Relaxed structures from a DFT study of these cases:
- solid V(C9H18N)4 (C9H18N has SMILES CC(C)(C)C(=[N-])C(C)(C)C); molecular crystal
- gaseous V(C9H18N)4 (C9H18N has SMILES CC(C)(C)C(=[N-])C(C)(C)C)

They can include metastable forms, forms that only their symmetry keeps from distorting, and reference structures, such as a clean host or a free molecule. Many lattices were held, and may come from another functional.

The crystal (V(C9H18N)4, net moment 4 μB), relaxed in rev-vdW-DF2 with the lattice free:
{"group": "Pnna", "cell": {"a": 16.44, "b": 15.374, "c": 15.02}, "sites": [["C", "8e", 0.0031, 0.566, 0.7306], ["C", "8e", 0.0151, 0.7122, 0.5041], ["C", "8e", 0.0405, 0.1017, 0.7726], ["C", "8e", 0.0491, 0.6297, 0.0043], ["C", "8e", 0.0691, 0.0069, 0.78], ["C", "8e", 0.0843, 0.7226, 0.0135], ["C", "8e", 0.0898, 0.0508, 0.2216], ["C", "8e", 0.1085, 0.5065, 0.6275], ["C", "8e", 0.1099, 0.0199, 0.1264], ["C", "8e", 0.1132, 0.7382, 0.1096], ["C", "8e", 0.1213, 0.5151, 0.2092], ["C", "8e", 0.1347, 0.5063, 0.792], ["C", "8e", 0.1348, 0.1367, 0.2382], ["C", "8e", 0.1498, 0.732, 0.9387], ["C", "8e", 0.2132, 0.2327, 0.6345], ["C", "8e", 0.2262, 0.2021, 0.0158], ["C", "8e", 0.2357, 0.1344, 0.5056], ["C", "8e", 0.2425, 0.7242, 0.9549], ["H", "8e", 0.0002, 0.1196, 0.5531], ["H", "8e", 0.0077, 0.6188, 0.3201], ["H", "8e", 0.0126, 0.2231, 0.0698], ["H", "8e", 0.0195, 0.1172, 0.7049], ["H", "8e", 0.0243, 0.6206, 0.9368], ["H", "8e", 0.032, 0.2193, 0.9523], ["H", "8e", 0.0377, 0.6447, 0.5023], ["H", "8e", 0.0615, 0.7271, 0.155], ["H", "8e", 0.0645, 0.005, 0.9266], ["H", "8e", 0.0804, 0.542, 0.3907], ["H", "8e", 0.091, 0.0689, 0.0771], ["H", "8e", 0.0928, 0.1445, 0.7868], ["H", "8e", 0.0958, 0.5795, 0.0158], ["H", "8e", 0.1002, 0.0022, 0.3582], ["H", "8e", 0.1031, 0.5822, 0.2233], ["H", "8e", 0.109, 0.0034, 0.6409], ["H", "8e", 0.115, 0.1876, 0.1917], ["H", "8e", 0.1238, 0.1606, 0.3063], ["H", "8e", 0.132, 0.5733, 0.6212], ["H", "8e", 0.1333, 0.6941, 0.3806], ["H", "8e", 0.1472, 0.2244, 0.6242], ["H", "8e", 0.1593, 0.1998, 0.0119], ["H", "8e", 0.1594, 0.0397, 0.8813], ["H", "8e", 0.1604, 0.5722, 0.7889], ["H", "8e", 0.1626, 0.6948, 0.1308], ["H", "8e", 0.169, 0.13, 0.4971], ["H", "8e", 0.1763, 0.0106, 0.1197], ["H", "8e", 0.1839, 0.0414, 0.7176], ["H", "8e", 0.1884, 0.5132, 0.2085], ["H", "8e", 0.2008, 0.1265, 0.2297], ["H", "8e", 0.224, 0.203, 0.8355], ["H", "8e", 0.234, 0.1834, 0.6824], ["H", "8e", 0.2364, 0.6224, 0.0598], ["H", "8e", 0.2423, 0.2112, 0.086], ["H", "8e", 0.2454, 0.5818, 0.949], ["H", "8e", 0.2496, 0.1383, 0.9938], ["N", "8e", 0.031, 0.6424, 0.7414], ["N", "8e", 0.1219, 0.7417, 0.8603], ["V", "4d", 0.0766, 0.75, 0.75]]}

A free molecule (36 C, 72 H, 4 N and 1 V atoms, net moment 1 μB), relaxed in rev-vdW-DF2:
113
pbc="F F F"
H 2.048 4.467 -0.568
H 1.805 2.892 0.237
H 0.595 3.485 -0.919
H 1.21 3.759 -3.37
H 2.656 4.665 -2.871
H 2.818 3.289 -3.977
H 4.266 3.71 -1.149
H 4.582 2.346 -2.243
H 4.055 2.04 -0.567
H 3.706 -0.046 -4.771
H 4.37 0.284 -3.156
H 3.847 1.627 -4.207
H 1.255 0.123 -5.254
H 1.257 1.836 -4.771
H 0.127 0.694 -3.993
H 0.969 -1.248 -2.655
H 2.665 -1.334 -2.133
H 2.244 -1.651 -3.843
H -2.472 4.176 3.12
H -3.427 2.73 3.511
H -2.904 3.023 1.832
H -0.092 4.133 2.717
H -0.433 3.143 1.27
H 0.789 2.602 2.439
H 0.093 1.971 4.802
H -1.62 1.982 5.294
H -0.798 3.506 4.913
H -3.867 -0.663 4.593
H -4.17 0.594 3.376
H -3.255 0.977 4.858
H -1.624 -1.746 4.848
H -0.877 -0.167 5.188
H -0.239 -1.188 3.87
H -1.66 -1.787 1.897
H -3.18 -0.929 1.568
H -3.101 -2.12 2.901
H -2.387 -2.705 -0.573
H -1.146 -2.641 -1.841
H -2.573 -3.693 -2.052
H -4.754 -2.839 -2.532
H -4.734 -1.852 -1.052
H -5.145 -1.111 -2.62
H -3.257 -0.971 -4.469
H -2.864 -2.686 -4.227
H -1.596 -1.449 -4.035
H -4.667 0.515 -3.62
H -3.158 1.275 -4.189
H -4.428 2.26 -3.432
H -3.891 1.137 0.091
H -5.144 0.491 -1.003
H -4.822 2.241 -0.96
H -1.448 2.222 -2.53
H -1.875 2.319 -0.808
H -2.822 3.245 -2.01
H 4.003 -0.643 0.032
H 4.765 -2.16 0.587
H 5.191 -0.617 1.365
H 3.679 0.526 2.952
H 1.963 0.041 3.095
H 2.565 0.716 1.566
H 4.075 -3.119 2.969
H 2.958 -2.154 3.969
H 4.589 -1.55 3.609
H 0.444 -3.613 2.77
H 2.103 -4.106 3.201
H 1.07 -5.201 2.257
H 1.003 -3.382 -0.948
H -0.226 -3.393 0.333
H 0.617 -4.907 -0.097
H 2.895 -5.333 0.491
H 3.947 -4.159 1.303
H 3.431 -3.877 -0.379
N 1.12 0.813 -1.182
N -0.805 0.574 1.529
N -1.47 -0.174 -1.059
N 1.155 -1.213 0.713
C 1.889 1.327 -2.054
C -1.381 0.906 2.612
C -2.514 -0.227 -1.782
C 2.006 -2.006 1.224
C 1.674 3.44 -0.705
C 2.273 3.657 -3.099
C 3.926 2.702 -1.438
C 3.61 0.605 -3.886
C 1.145 0.809 -4.397
C 2.003 -1.035 -2.961
C -2.606 3.106 2.889
C -0.186 3.102 2.34
C -0.885 2.446 4.624
C -3.424 0.212 4.09
C -1.157 -0.861 4.384
C -2.541 -1.333 2.37
C -2.226 -2.723 -1.662
C -4.496 -1.846 -2.127
C -2.663 -1.665 -3.863
C -3.917 1.284 -3.392
C -4.351 1.245 -0.904
C -2.291 2.296 -1.824
C 4.363 -1.192 0.917
C 2.83 0.072 2.416
C 3.732 -2.1 3.188
C 1.342 -4.143 2.412
C 0.738 -3.819 0.027
C 3.108 -4.257 0.603
C 2.439 2.766 -1.853
C 2.19 0.453 -3.314
C -1.272 2.364 3.135
C -2.14 -0.232 3.369
C -2.994 -1.589 -2.355
C -3.272 1.122 -2.005
C 3.222 -1.342 1.95
C 1.827 -3.542 1.074
V 0 0 0
